Mn2(BO3)F (No. 62) / r2SCAN+U / Pugh's ratio B/G 2.89 / longitudinal elastic wave velocity (v_l) 6.55 km/s / transverse elastic wave velocity v_t 3.19 km/s / mean acoustic wave velocity 3.58 km/s / Debye temp. 479 K / minimum lattice thermal conductivity 1.5 W m-1 K-1
Y-Fe-Ga compound Y2FeGa (No. 123) / r²SCAN / interband contribution to ε_2 at 3 eV 15 / interband contribution to ε_2 at 5 eV 6.6